DFT results

[r²SCAN] Si5CGe4 in I-4: hole mass (harmonic mean over directions) = 0.266 m_e
[TM] MoRh2Zn intermetallic in P4/mmm, (110) surface, 7.9 Å film: work function = 4.75 eV